First-principles data

Calculations on Tc on Si's site in 4H-SiC (P63mc) (4H polytype, charge 0, spin 1/2, on the quasi-cubic site of Si, about C1 symmetry, nucleus: Tc with 4 C at 1.97 to 2.04 Å, part of the defect and with the most spin) with hybrid DFT (HSE06) (remark: transition-metal guests' couplings missed their lab check; the orbital term is left out, and may be large) yield a principal ⁹⁹Tc hyperfine value (smallest in size) of -20.0 MHz, a principal ⁹⁹Tc hyperfine value (middle in size) of -271 MHz, a principal ⁹⁹Tc hyperfine value (largest in size) of -417 MHz and a core-polarization part of the isotropic ⁹⁹Tc hyperfine coupling of -71.5 MHz.